Calculated properties

crystal; space group; functional; result
CuAl3P2Te2; P-4m2, no. 115; PET-OMat-S+D3(BJ) (machine-learned potential); "C44 41.72 GPa; Poisson's ratio (Voigt–Reuss–Hill average) 0.303; polycrystalline P-wave velocity 5.262 km s⁻¹; polycrystalline transverse sound velocity 2.799 km s⁻¹; θD from the mean sound velocity 326.3 K"
Al2TeS4; C2/m, no. 12; HSE06+D3; "density ρ 3.030 g cm⁻³; mean nearest-neighbor separation 2.294 Å; unit-cell edge length a 12.53 Å; b 3.707 Å; lattice parameter c 9.136 Å; cell angle beta (conventional cell) 126.8 deg"